{"compound": "Sr2Cu2ZnO2S2(100) slab", "space_group": "I4/mmm", "system": "7.9 Å thick film", "method": "LDA", "ionization potential (IP) [eV]": 4.47}
{"compound": "WSnS4", "system": "Al_{Sn} in a sheet, sublattice concentration 1/6", "method": "r2SCAN", "remark": "doubtful: the cells may differ in a second way, such as a distortion that only some of them made, so their differences needn't come from the stated change", "ΔE_sub [eV]": -1.56}
{"compound": "ScNbO4", "space_group": "I41/a", "method": "r2SCAN", "threshold energy for strong absorption (10 per micrometer) [eV]": 4.253, "589 nm reflectivity [%]": 17.06, "refractive index at a wavelength of 589 nm": 2.408, "k (589 nm)": 0.000, "refractive index at a wavelength of 193 nm": 2.944, "k (193 nm)": 1.296}
{"compound": "La2Au4AgGa3", "space_group": "C222", "system": "Sn substituting for Ga (4-fold site), 1 in 9", "method": "PBEsol", "ΔE_sub [eV]": -0.29}